Computed values

crystal; symmetry; case; theory; longest distance from Ti to its first shell of neighbours [Å]; strain normal to the (001) plane [%]
NbSe4Ti; P2/m; under biaxial strain of -1% in the (001) plane; r²SCAN+D3(BJ); 2.555; 0.605